Simulation summary

Ti2GeSi3 [C2221], (130) surface
functional: r²SCAN
surface energy: 1.7 J/m²

Au1 Hg2 Rh3 Y2 (1 1 3) surface [P4̄m2]
functional: r²SCAN+rVV10
surface energy: 1.5 J/m²

K1 Mo1 Na1 O4 (011̄1) surface [P3m1]
functional: r²SCAN
remark: perhaps lowered by a distortion
surface energy: 0.3 J/m²

WMn4SiB2 [I4/mcm], (213) surface
functional: r²SCAN
surface energy: 2.2 J/m²

F6 Pd1 Ti1 (1 1 1) surface [Fm3̄m]
functional: r²SCAN
surface energy: 0.4 J/m²

Ca2RuNbO7 [Ima2], (010) surface
functional: r²SCAN
surface energy: 1.6 J/m²

AlPO4 [I41/amd], (101) surface
functional: r²SCAN
surface energy: 0.4 J/m²

Co1 Mn2 Zn1 (1 1 0) surface [P4₂/mnm]
functional: r²SCAN
surface energy: 2.0 J/m²

As1 Au1 Sr1 (112̄4) surface [P6₃/mmc]
functional: r²SCAN
surface energy: 0.7 J/m²

TiNiGe [P3m1], (0001) surface, no spin
functional: r²SCAN
surface energy: 1.9 J/m²

melilite-type Y₂Be₂SiO₇ (2 0 1) surface
functional: r²SCAN
surface energy: 1.5 J/m²

Ba1 Cu2 S2 (1 1 4) surface [I4/mmm]
functional: r²SCAN
remark: may be polar
surface energy: 0.8 J/m²